Calculated properties

## Mg3In2Sn in P4/mmm
DFT (r2SCAN) results
spectral extent of optical hyperbolicity: 0.18 eV
interband ε2 averaged over 800–2500 nm: 25

## BaPd2GeSb in P4/nmm
DFT (r2SCAN) results
spectral extent of optical hyperbolicity: 0.00 eV
interband ε2 averaged over 800–2500 nm: 30

## VAl14 in P42/mnm
DFT (r2SCAN) results
spectral extent of optical hyperbolicity: 0.00 eV
interband ε2 averaged over 800–2500 nm: 111

## Ni3Bi2S2 in R-3m
DFT (r2SCAN) results
spectral extent of optical hyperbolicity: 0.00 eV
interband ε2 averaged over 800–2500 nm: 25

## Ca2MgIr4Sn3 in P-4m2
DFT (r2SCAN) results
spectral extent of optical hyperbolicity: 0.00 eV
interband ε2 averaged over 800–2500 nm: 35

## MgIr2Al2 in P4/mbm
DFT (r2SCAN) results
spectral extent of optical hyperbolicity: 0.00 eV
interband ε2 averaged over 800–2500 nm: 29

## ScAg3Zn8 in P3m1
DFT (r2SCAN) results
spectral extent of optical hyperbolicity: 0.00 eV
interband ε2 averaged over 800–2500 nm: 53

## BaPdAl4 in Cmcm
DFT (r2SCAN) results
spectral extent of optical hyperbolicity: 0.00 eV
interband ε2 averaged over 800–2500 nm: 47

## LaPt7Sb2P2 in I4/mmm
DFT (r2SCAN) results
spectral extent of optical hyperbolicity: 0.00 eV
interband ε2 averaged over 800–2500 nm: 42

## ScMgAl2 in P4/mmm
DFT (r2SCAN) results
spectral extent of optical hyperbolicity: 0.00 eV
interband ε2 averaged over 800–2500 nm: 21

## PtAu2Ga6 in Immm
DFT (r2SCAN) results
spectral extent of optical hyperbolicity: 0.00 eV
interband ε2 averaged over 800–2500 nm: 29

## PdPt3Sb2 in C2/m
DFT (r2SCAN) results
spectral extent of optical hyperbolicity: 0.00 eV
interband ε2 averaged over 800–2500 nm: 48